DFT results

Crystal	System	Method	Remark	Result
surface-hydroxylated (0001) α-Al2O3 (areal density of bridging OH = 15.3 nm⁻²)	surface O atom (bonded to H and Al, and to W of the adsorbate; donating 2 H bonds to O; 0.3 Å above the adsorbate-free surface's top heavy atom) beside intact adsorbed WOF4, θ = 0.73 nm⁻²	r2SCAN+rVV10	-	d_O-H 0.99 Å; d_O-Al 1.92 Å; r(O_surf–W_ads) 2.29 Å; shortest H···acceptor distance for H-bonds donated to O 1.99 Å
α-cristobalite SiO2(101) with 4.9 single silanols per nm²	surface O atom (bonded to H and Si, and to Mg of the adsorbate; level with the adsorbate-free surface's top heavy atom) beside the adsorbed product of the step O-Mg(C5H5)* + NH3 → O-Mg(NH2)* + CpH (earlier: MgCp2 binds at O-H and loses Cp as CpH), coverage 0.61 per nm²	r2SCAN+rVV10	the product may have lower forms	d_O-H 0.96 Å; d_O-Si 1.66 Å; r(O_surf–Mg_ads) 2.06 Å